According to HSE06, a Si dangling bond (backed by three Si, a centre of the Pb family) with added CH3 near the interface of SiO2/Si(001) interface (model 3) (z = 0.9 Å into Si, with z = 0 at interface 1) (remark: one site in one model; shallow levels aren't counted; a lower structure may be missing; its depth differs with its charge) has a Fermi-level-independent charge state within the band gap of Si of 0.00 e.